[transition-state theory on r2SCAN+rVV10] amorphous Si3N4 with 4.3 NH2 and 4.3 NH per nm², reaction N-H* + Ru(EtCp)2 → N-Ru(EtCp)* + EtCpH (Ru(EtCp)2 = bis(ethylcyclopentadienyl)ruthenium) at a full inhibitor layer of benzoic acid (bound by PhCOOH + NH2* → C7H5O2* + NH3; 4.3 per nm²), 1.16 nm² cell, gas at 10 Pa (remark: not checked against measurements; from a constrained structure, not a true saddle; its edge-sharing tetrahedra may be unusually reactive; one patch of a glass that a learned potential made; the slab has a lower form; with estimated vibrations): Arrhenius activation energy of the reaction from the adsorbed state (250 °C) = 9.80 eV, log10 of the prefactor of the reaction from the adsorbed state in s⁻¹ (250 °C) = 12.9, log10 of the rate constant of the reaction from the adsorbed state in s⁻¹ (250 °C) = -81.5, log10 of the reaction probability per collision (250 °C) = -94.0
[HISS] O vacancy close to the GaN(0001)/Al₂O₃ interface, depth 3.8 Å in a-Al₂O₃ from interface 2 with the N face (0001̄) of GaN, site with 4 Al neighbours (remark: one site in one model; one charge is only metastable; the glass itself may hold the carrier; not converged with the cell's size; a lower structure may be missing; the same calculation in HSE06 missed its lab check): transition level above valence band of GaN (+2/+1) = 4.07 eV
[LAK with a full core hole on r2SCAN geometries] a-InGaZnO₄ (low density, 5.24 g/cc), O atom (neighbours Ga at 1.83 Å (which has 4 O), Ga at 1.83 Å (4 O), Zn at 2.03 Å (4 O)), undefected host, quenched structure no. 4, broadening width 1 eV, energies corrected to reproduce the experimental peak in ZnO (remark: not checked against measurements; a learned potential made the glass): peak cross-section of the O K-edge absorption (the only peak) = 1.26 Mb
[PBEsol ΔSCF on r2SCAN+rVV10 geometries] pristine NiAl (110) facet, C atom (bonded to H and 2 C, and to Ni of the surface) of intact adsorbed MgCp2, coverage = 1.08/nm2 (remark: its lab check passed, but had no case like this; partly dissociated, with a bond stretched by over 18%): core-level C 1s binding energy (from the Fermi level, calibrated to one measured line) = 284.14 eV
[LAK on r2SCAN geometries] amorphous In-Ga-Zn oxide (In:Ga:Zn = 4:1:1), O atom (bonded to 2 In and 1 Zn; 3.89 Å from the defect) at interstitial H (charge -1; as a hydroxyl; nearest metals In at 2.4 Å, Zn at 2.6 Å, In at 2.8 Å, In at 2.8 Å and In at 3.1 Å) (remark: such values missed their lab check; a learned potential made the glass; metals trap two of the electrons, and in HSE06 such forms are almost never as stable as charge +1; includes a lasting rearrangement of the glass): quadrupole coupling C_Q of ¹⁷O = 4.11 MHz
[HSE06-D3(BJ)//r2SCAN+rVV10] a-WO₃ with 4.1 OH/nm² (W native oxide model), reaction [C4H9O3P]H* + MoCl5 → [C4H9O3P]MoCl4* + HCl at a full inhibitor layer of butylphosphonic acid (bound by BuPO3H2 + OH* → PC4H10O3* + H2O; 1.4 per nm²), less one molecule per cell,, 1.46 nm² supercell (remark: not checked against measurements; one patch of a glass that a learned potential made): reaction energy (from the separated reactants to the separated products) = -0.41 eV
[r2SCAN+rVV10] hydroxylated (1̄11) surface of monoclinic HfO₂ with 2.3 terminal and 2.3 bridging OH groups per nm², surface Hf atom (bonded to 6 O and H, and to C of the adsorbate; 1.6 Å below the adsorbate-free surface's top heavy atom) beside intact adsorbed ZnEt2, coverage = 0.76/nm2: shortest bond length Hf-O = 2.03 Å, longest bond length Hf-O = 2.21 Å, bond length Hf-H = 2.29 Å, bond length Hf-C (to the adsorbate) = 2.61 Å
[HSE06 (partly with r2SCAN force constants) + T-matrix and Boltzmann transport] cubic BAs (F-43m), H on As's site, neutral, H relaxed off the site, 1e20 defects/cm³ (remark: the same calculation in r2SCAN missed its lab check; from a small supercell, whose images affect the defect strongly): lattice thermal conductivity at 300 K (free paths limited by boundaries to 20 nm) = 16.1 W/(m K), lattice thermal conductivity at 300 K (free paths limited by boundaries to 100 nm) = 33.9 W/(m K), lattice thermal conductivity at 300 K (free paths limited by boundaries to 1000 nm) = 54.8 W/(m K)